First-principles data

| Formula | Theory | Length of the breaking Ru-C bond in the transition state [Å] | Absolute value of the transition-state imaginary frequency, frozen slab [cm^-1] | Total net Bader charge of the adsorbed species in the TS geometry [e] | ΔZPE‡ (forward) [eV] |
|---|---|---|---|---|---|
| Ru–C$_6$H$_6$ bond cleavage in adsorbed Ru(C$_6$H$_6$), giving Ru* + C$_6$H$_6$*, on Ru(10$\bar{1}$5) | rev-vdW-DF2 | 3.14 | 31 | -0.49 | -0.07 |